gas-phase oxidative addition RhCp + H2O → RhHCp(OH) by PBE0-D3(BJ)//ωB97X-D3(BJ) (remark: the same calculation in ωB97M-V missed its lab check on transition metals' reaction enthalpies) → enthalpy change from reactants to products at 298 K -99.0 kJ/mol
gas-phase reaction Pt(CH2CHCH2)2 → PtH(CH2CHCH2) + CH2CCH2 by r²SCAN-D4//PBE0-D3(BJ) (remark: not checked against measurements) → molar enthalpy of reaction at 298 K 267.8 kJ/mol
the gas-phase protolysis Ni(CH2CHCH2)2 + HCl → Ni(CH2CHCH2)Cl + CH3CHCH2 by r²SCAN-D4//ωB97X-D3(BJ) (remark: the same calculation in ωB97M-V missed its lab check on transition metals' reaction enthalpies) → enthalpy change from reactants to products at 298 K -10.5 kJ/mol
gas-phase insertion Si(CH3)3(N(CH3)2) + SiF2 → CH3N(CH3)Si(CH3)2SiF2CH3 by r²SCAN-D4//ωB97X-D3(BJ) → enthalpy change from reactants to products at 298 K -151.8 kJ/mol